bare hexagonal La2O3(0001), ordered monolayer of the amine C12H27N (R-NH2 → RNH2*, R = dodecyl); r2SCAN+rVV10 on rev-vdW-DF2 geometries (remark: this kind of calculation missed its lab check); molecular areal density of lowest energy per molecule (candidates 2.99, 3.74 and 4.99): 3.74 molecules/nm²
gas-phase N2H4 activation by RuCl4 through oxidative addition to yield Ru(NH2)2Cl4; ωB97M-V on a saddle from the learned potential OrbMol-v2 (remark: not checked against measurements; DFT didn't confirm this saddle; a ground state's spin is unsure); TS electronic energy relative to the isolated reactants (singlet surface, step 2 of 2): 133.6 kJ/mol
reaction Ni(Me-amd)2* → Ni(CH3NC(CH3)NCH2)(Me-amd)* + H* on Al/Ni-terminated NiAl(110) precovered with 5.5 C2H5 per nm², 1.64 nm² cell, Me-amd: N,N'-dimethylacetamidinate; r2SCAN+rVV10//rev-vdW-DF2 (remark: the same calculation in rev-vdW-DF2 missed its lab check on clean surfaces' barriers; the layer rearranges into a lower form than its reference; the barrier may be far too high, as the path may not begin at the reactant's lowest pose; counts from the reactant's rearranged layer; the top may be too high, as its layer is in a higher form than the reactant's; the search may have missed a lower arrangement of the layer; getting through the layer probably has a higher barrier); intrinsic activation energy of the surface step, from the adsorbed reactant: 1.51 eV
tantalum atom replacing rhodium at the Σ3 [1-10](111) symmetric tilt grain boundary in RhAl of CsCl type, one solute atom per 0.61 nm²; GGA-PBEsol (remark: not checked against measurements; the fracture surfaces are metastable); Rice-Wang ΔW_sep per solute, no solute migration to a better surface site after cleavage (< 0 embrittling): 0.58 eV
Al_Ga with added F near the a-HfO2/a-InGaZnO4 interface, 2.9 Å into the amorphous InGaZnO4 from interface 1; HSE (remark: one site in one model; this method missed its lab check); 17O isotropic hyperfine interaction at the main spin-bearing atom, charge state 0: -41.3 MHz
dissociation of adsorbed H2O into adsorbed OH and H on (CH3)3CN-precovered Mo(321) (3.0 (CH3)3CN per nm²), 1.67 nm² cell; RPBE//rev-vdW-DF2 (remark: the layer has a lower arrangement that the search missed; counts from the reactant's rearranged layer; the top may be too high, as its layer is in a higher form than the reactant's; the search may have missed a lower arrangement of the layer; any barrier to entering the layer is left out); transition-state energy relative to the gas-phase reactant: 0.58 eV
clean (-111) face of HfO2 in the monoclinic phase, O atom (bonded to Mo) of intact adsorbed MoOCl4, coverage 0.76 per nm²; r2SCAN ΔSCF on r2SCAN+rVV10 geometries (remark: its lab check passed, but had no case like this; less sure, as electrons probably drifted into a level that the hole pulls down); E_B(O 1s) (adsorbate-free surface E_vac = 0, calibrated to one experimental line): 536.79 eV; O 1s binding energy shift relative to the substrate peak: 1.30 eV; relaxation contribution to the O 1s chemical shift with respect to the substrate peak: -0.53 eV
amorphous SiO2 with 4.1 OH per nm², band of the symmetric C-H stretch of CH2 bonded to two C (mixed with the symmetric C-H stretch of CH3 bonded to C; one mode per cell) at the reacting site after the step O-H* + O-Si(nPr)Cl2* → (O)2Si(nPr)Cl* + HCl (earlier: Si(nPr)Cl3 binds at O-H and loses Cl as HCl), 1.5 nm² cell; rev-vdW-DF2 (remark: not checked against measurements; one small patch, and a learned potential made the glass; the product may have lower forms); surface-normal component of the infrared intensity per cell: 16 km/mol
F/Si0.5Ge0.5(100)-(2×1) at a coverage of one F on each dimer atom, etch step (*Ge)(*GeF)(*Si)SiF + H(g) → (*GeF)(*Si)SiHF + *Ge• (H• breaking the Si-Ge back bond, from the Si side), at a site with one Si that starts bonded to F at 1.59, Si at 2.35, Ge at 2.39 and Ge at 2.47 Å, whose 2.39 Å bond breaks, 1.22 nm² cell; r2SCAN+rVV10 (remark: this method missed its lab check on barriers; for an etchant aimed at that atom, though a free one may go elsewhere; no saddle was found; one random arrangement of the alloy; semilocal DFT tends to lower or remove radicals' barriers); ΔE‡ relative to the initial state of the path: 0.00 eV
wurtzite AlN co-doped with Ga (16.7% of cation sites) and Lu (16.7% of cation sites), stress-free, one quasi-random Al32Ga8Lu8N48 cell, uniform polarization reversal through the layered hexagonal structure; DFT-LDA (remark: not checked against measurements); ferroelectric switching energy barrier: 200.7 meV per formula unit; energy of the polarization-reversed state with respect to the starting state, for a fixed dopant arrangement: 0.2 meV per formula unit; P_s = ΔP/2 along the c axis: 124.1 μC cm⁻²
amorphous In-Ga-Zn oxide (In:Ga:Zn = 10:1:1), O atom (bonded to 2 In, 1 Ga and 1 Zn; 3.03 Å from the defect) at an O vacancy holding one H (charge -1; as H on metal; the missing O was bonded to 3 In and 1 Ga; nearest metals In at 1.8 Å, Ga at 1.9 Å, In at 2.4 Å, In at 2.8 Å and In at 3.4 Å); r²SCAN (remark: not checked against measurements; a learned potential made the glass; it may ionize in a larger cell; metals trap two of the electrons, and in HSE06 such forms are almost never as stable as charge +1; without the cell's charged background, about 0.2 eV higher per unit of positive charge; with the core hole its sign may differ); O 1s binding energy shift without final-state effects, relative to the O average in the defect-free film: 0.50 eV; initial-state ΔBE(O 1s) vs. the same atom without the defect: -0.17 eV
TS3 (aq.) of Si-Ge bond hydrolysis in cluster SiH(OH)2-GeH3 modelling SiGe, water attack assisted by H3PO4, 3 further explicit waters, etchant at 1 mol/L, associative path; at this point: H transfer; ωB97M-V/SMD//B3LYP-D4; IAO charge on the central Si atom: 1.69 e; net atomic charge of the leaving Ge from IAO population analysis: -0.16 e
lone H ad-atom on Ag(110); transition-state theory on RPBE with r2SCAN+rVV10's prefactor (remark: the same calculation in r2SCAN+rVV10 missed its lab check on barriers); surface-diffusion hop rate per path, lowest-barrier direction, 25 °C: 8.5e+10 s⁻¹; surface-diffusion hop rate per path, lowest-barrier direction, 100 °C: 2.3e+11 s⁻¹; surface-diffusion hop rate per path, lowest-barrier direction, 250 °C: 7.6e+11 s⁻¹
TaB2 (space group P6/mmm), La diffusion by exchange with a vacancy, on Ta's site, paired with a vacancy of Ta; r²SCAN (remark: this method missed its lab check; the ideal crystal is unstable in this method); extrinsic diffusion activation energy (fixed vacancy concentration): 5.86 eV
gas-phase dissociation As(NH2)(OtBu)2⁺ → As(OtBu)2⁺ + NH2; ωB97M-V//ωB97X-D3(BJ) (remark: not checked against measurements); energy change on dissociation at 0 K: 1.31 eV
clean Co(0001), surface Co atom (bonded to 2 H and 9 Co; 0.1 Å above the adsorbate-free surface's top heavy atom) beside the adsorbed product of the step H2 → H* + H* (H2 dissociates at a bond to H), coverage 1.19 per nm²; RPBE ΔSCF on r2SCAN+rVV10 geometries (remark: its calibration, in a metal, may not carry over; the product may have lower forms; about the mean of a spin-split line); E_B(Co 2p3/2) (E_F = 0, calibrated to one experimental line): 778.14 eV
thermal ALD of CuAl2 on Al-terminated θ-CuAl2(001) from [Cu(iPr-amd)]2, then AlI3, then H2, doses: 10 Pa for 2 s then 100 Pa for 10 s then 100 Pa for 10 s, with 5 s purges, iPr-amd: N,N'-diisopropylacetamidinate; a mean-field microkinetic model on rev-vdW-DF2 (worse than guessing on published processes) (remark: this model missed its lab check; the precursor already loosens a ligand as it lands; the model has no sink for the precursor's carbon, so any that stays limits growth; saturation is unsure, as dense layers rebuild the surface; no growth of CuAl2; that may be false, as this functional puts deposition too far uphill); net Al deposition per ALD cycle at 400 °C: -0.0054 atoms/nm²
clean Pt(111), reaction MoO2Cl2 → MoO2Cl* + Cl* (dissociative adsorption), 1.07 nm² cell; r2SCAN+rVV10 (remark: this method missed its lab check on barriers; a higher saddle may lie on the way; a lower path may exist; its electronic state is in doubt; the saddle covers only a later part of the step; the saddle covers only part of the step; the saddle may be that of another motion); activation energy of the reverse reaction: 0.03 eV
HCHO adsorbed on Ir(100); rev-vdW-DF2 (remark: this method missed its lab check on binding energies); free energy of adsorption with harmonic vibrational contributions at 200 °C and 10 Pa: -0.22 eV; free energy of adsorption with harmonic vibrational contributions at 300 °C and 10 Pa: 0.04 eV; free energy of adsorption with harmonic vibrational contributions at 400 °C and 10 Pa: 0.31 eV
OsSi (space group Pm-3m), pair made of an Os vacancy defect and a C interstitial; r²SCAN; point-defect relaxation volume from a 216-site supercell calculation: 4.3 Å3; nearest defect atom–Si distance: 1.78 Å; d(C–vac): 2.12 Å; net atomic charge of the C defect atom from Bader analysis: -2.06 e
m-Hf0.5Zr0.5O2 (001) slab in vacuum (P21/c, 6 cation layers), Hf and Zr in alternate planes, 2×1 cell, bare, doped with 1 Ge for Hf per 53 Å² cell, dopants in the outermost cation layer at the face with the lower vacuum level before doping; r2SCAN on r2SCAN+rVV10 geometries (remark: the same calculation in r2SCAN+rVV10 missed its lab check; includes a lasting rearrangement of the host); E_seg(Ge) vs. slab center, negative means segregation is favored: -1.047 eV per Ge
Si2H6* dissociation to 2 SiH3* on CoSi(100) (mixed Co/Si termination) with a CH2CHCH2 coverage of 3.4 nm⁻², 1.17 nm² cell; harmonic transition-state theory on r2SCAN+rVV10//rev-vdW-DF2 (remark: the same calculation in rev-vdW-DF2 missed its lab check on clean surfaces' barriers; the layer rearranges into a higher form than its reference, and a lower one may exist; an adsorbed state may be short-lived; it may split as it lands; only an estimate, as no saddle converged; the slab's lower magnetic state isn't used); 200 °C forward rate constant, log10(k/s⁻¹): 2.0; 300 °C forward rate constant, log10(k/s⁻¹): 3.8; 400 °C forward rate constant, log10(k/s⁻¹): 5.2
wurtzite ZnO (space group P63mc), As on O's site, net spin 0 μB at charge +5 and 1 μB at charge +4, in a metastable form at charge +5; DD-r2SCAN (remark: it has rearranged away from the named sites; one charge is never the lowest (negative U); the same atoms are lower as another defect; an unsure charge correction; one vibration describes it poorly; such values missed their lab check); electron–phonon coupling strength (Huang–Rhys factor) in charge state +5, from the geometry of charge state +4: 60; accepting-mode phonon energy ħΩ for charge state +5, along the +5/+4 configuration coordinate: 38 meV; accepting-mode phonon energy ħΩ for charge state +4, along the +5/+4 configuration coordinate: 17 meV
the product complex of the gas-phase ligand exchange Rh(hfac)(CO)2 + BH3 → RhH(CO)2 + BH2OC(CF3)(CHC(CF3)(O)), singlet; hfac: hexafluoroacetylacetonate; ωB97M-V//ωB97X-D3(BJ) (remark: not checked against measurements); enthalpy minus the summed enthalpies of the isolated reactants, all at 298 K: -81.3 kJ/mol